crystal & space group & case & theory & remark & result \\
\hline
orthorhombic LiMgCu$_{12}$Al$_{2}$ & Imm2, No. 44 & - & GGA-PBEsol & - & enthalpy of formation -0.1 eV per atom \\
tetragonal BeAl$_{2}$Te$_{4}$ & I$\bar{4}$, No. 82 & neutral vacant Be site, pure-element reservoirs, 35-atom supercell & PET-OMat-S (machine-learned potential) & - & defect formation energy 1.7 eV \\
tetragonal MgSO$_{4}$ (100) & I$\bar{4}$, No. 82 & 13.1 Å slab & GGA-PBEsol & - & electron affinity 3.3 eV \\
triclinic Rh$_{2}$Co$_{3}$Ru & P$\bar{1}$, No. 2 & - & GGA-PBEsol & - & incompressibility 260 GPa \\
cubic LiSr$_{4}$Ta$_{3}$O$_{12}$ & Im$\bar{3}$m, No. 229 & - & SCAN & doubtful: it includes the strain energy of another functional's geometry & enthalpy of formation -3.2 eV per atom \\
tetragonal Rh$_{2}$AgSi (110) & P4/mmm, No. 123 & 6.1 Å slab & GGA-PBEsol & - & N(E) within ~0.2 eV of E$_{F}$ 0.741 states/eV per atom \\
tetragonal La$_{5}$AgS$_{8}$ & I$\bar{4}$, No. 82 & neutral vacant S site (site 1 of 2), pure-element reservoirs, 28-atom supercell & GGA-PBEsol & - & defect formation energy 2.9 eV \\
Na2BeGeCl6 & R3 & - & r2SCAN meta-GGA & - & G$_{H}$ 7.72 GPa; Hill-averaged Young's modulus 20.16 GPa; elastic stiffness constant C$_{11}$ 31.93 GPa; elastic stiffness constant C$_{12}$ 13.85 GPa; elastic stiffness constant C$_{13}$ 12.20 GPa; elastic stiffness constant C$_{33}$ 20.32 GPa \\
monoclinic In$_{5}$GaP$_{3}$As$_{3}$ & Pm, No. 6 & Mg dopant on an In site (site 2 of 5), site fraction 1/10 & HSE06 hybrid DFT & doubtful & calculated max. energy gap near E$_{F}$ 0.799 eV; total magnetization of the cell 0.000 μB; highest spin magnetic moment among all atomic sites 0.000 μB \\
tetragonal Zr$_{2}$ZnIn (100) & I4/mmm, No. 139 & 10.8 Å slab & DFT-LDA & - & N(E) within ~0.2 eV of E$_{F}$ 1.046 states/eV per atom \\
rhombohedral Y$_{8}$BiTe$_{4}$Se$_{3}$ & R$\bar{3}$m, No. 166 & Br dopant on a Se site, site fraction 1/6 & MACE-MPA-0 (machine-learned potential) & - & substitutional energy 1.6 eV \\
tetragonal MgHgSi$_{2}$P$_{4}$ & I$\bar{4}$, No. 82 & In dopant on a Mg site, site fraction 1/8 & PET-OMat-S (machine-learned potential) & - & substitutional energy 1.1 eV \\